Calculated properties

- a-SiO$_{2}$ with an OH site density of 4.1 sites/nm², 1-hexyne adsorbed, 1.45 nm² cell: transition-state theory on r²SCAN+rVV10 (remark: not checked against measurements; one patch of a glass that a learned potential made; the slab has a lower form) Arrhenius activation energy of molecular desorption (250 °C) 0.84 eV, log10 of the prefactor of molecular desorption in s⁻¹ (250 °C) 17.2, log10 of the rate constant of molecular desorption in s⁻¹ (150 °C) 7.2, log10 of the rate constant of molecular desorption in s⁻¹ (250 °C) 9.1, log10 of the rate constant of molecular desorption in s⁻¹ (350 °C) 10.4, log10 of the rate constant of molecular desorption in s⁻¹ (450 °C) 11.3
- clean W(110), HfI4 adsorbed on a full inhibitor layer of (dimethylamino)trimethylsilane (bound by SiMe3(NMe2) → SiC5H14N* + ½ H2; 2.0 per nm²), less one molecule per cell,, 1.48 nm² cell: transition-state theory on rev-vdW-DF2//r²SCAN+rVV10 (remark: not checked against measurements; with estimated vibrations) Arrhenius activation energy of molecular desorption (250 °C) 4.24 eV, log10 of the rate constant of molecular desorption in s⁻¹ (150 °C) -31.8, log10 of the rate constant of molecular desorption in s⁻¹ (250 °C) -22.1, log10 of the rate constant of molecular desorption in s⁻¹ (350 °C) -15.5
- amorphous Si3N4 with 4.3 NH2 and 4.3 NH per nm², MoCl5 adsorbed on a full inhibitor layer of benzotriazole (bound by benzotriazole + NH2* → C6H4N3* + NH3; 3.4 per nm²), less one molecule per cell,, 1.16 nm² cell: transition-state theory on optB88-vdW//r²SCAN+rVV10 (remark: not checked against measurements; one patch of a glass that a learned potential made; the slab has a lower form; with estimated vibrations) Arrhenius activation energy of molecular desorption (400 °C) 1.39 eV, log10 of the rate constant of molecular desorption in s⁻¹ (250 °C) 5.7, log10 of the rate constant of molecular desorption in s⁻¹ (400 °C) 8.7, log10 of the rate constant of molecular desorption in s⁻¹ (550 °C) 10.6
- amorphous Al2O3 with 7.2 OH per nm², bis(cyclopentadienyl)dihydridomolybdenum adsorbed on a full inhibitor layer of bis(dimethylamino)dimethylsilane (bound by SiMe2(NMe2)2 + H* → SiC4H12N* + C2H7N; 1.8 per nm²), 1.11 nm² cell: transition-state theory on optB88-vdW//r²SCAN+rVV10 (remark: not checked against measurements; one patch of a glass that a learned potential made; the slab has a lower form; with estimated vibrations) Arrhenius activation energy of molecular desorption (250 °C) 0.67 eV, log10 of the rate constant of molecular desorption in s⁻¹ (150 °C) 9.0, log10 of the rate constant of molecular desorption in s⁻¹ (250 °C) 10.6, log10 of the rate constant of molecular desorption in s⁻¹ (350 °C) 11.6
- clean Mo(110), diethylzinc adsorbed, 1.12 nm² cell: transition-state theory on optB88-vdW//r²SCAN+rVV10 (remark: not checked against measurements) Arrhenius activation energy of molecular desorption (250 °C) 1.64 eV, log10 of the rate constant of molecular desorption in s⁻¹ (150 °C) -2.4, log10 of the rate constant of molecular desorption in s⁻¹ (250 °C) 1.4, log10 of the rate constant of molecular desorption in s⁻¹ (350 °C) 3.9, log10 of the rate constant of molecular desorption in s⁻¹ (450 °C) 5.7
- clean Ru(0001), butylamine adsorbed, 1.01 nm² cell: transition-state theory on rev-vdW-DF2//r²SCAN+rVV10 (remark: this method missed its lab check on desorption) Arrhenius activation energy of molecular desorption (250 °C) 1.54 eV, log10 of the rate constant of molecular desorption in s⁻¹ (150 °C) -0.2, log10 of the rate constant of molecular desorption in s⁻¹ (250 °C) 3.3, log10 of the rate constant of molecular desorption in s⁻¹ (350 °C) 5.7, log10 of the rate constant of molecular desorption in s⁻¹ (450 °C) 7.4
- bare (100) face of TiN, MoCl5 adsorbed on a full inhibitor layer of butanethiol (bound by BuSH → C4H9S* + ½ H2; 5.6 per nm²), 1.78 nm² cell: transition-state theory on r²SCAN+rVV10 (remark: not checked against measurements; the adsorbed precursor is ionized, so this holds only at about one per cell; the reference layer relaxed to a lower form; with estimated vibrations) Arrhenius activation energy of molecular desorption (400 °C) 0.87 eV, log10 of the prefactor of molecular desorption in s⁻¹ (400 °C) 16.8, log10 of the rate constant of molecular desorption in s⁻¹ (250 °C) 8.4, log10 of the rate constant of molecular desorption in s⁻¹ (400 °C) 10.3, log10 of the rate constant of molecular desorption in s⁻¹ (550 °C) 11.5
- a-HfO$_{2}$ with an OH site density of 6.7 sites/nm², iodoethane adsorbed, 1.19 nm² cell: transition-state theory on optB88-vdW//r²SCAN+rVV10 (remark: not checked against measurements; one patch of a glass that a learned potential made) Arrhenius activation energy of molecular desorption (250 °C) 0.78 eV, log10 of the rate constant of molecular desorption in s⁻¹ (150 °C) 6.9, log10 of the rate constant of molecular desorption in s⁻¹ (250 °C) 8.7, log10 of the rate constant of molecular desorption in s⁻¹ (350 °C) 9.9, log10 of the rate constant of molecular desorption in s⁻¹ (450 °C) 10.7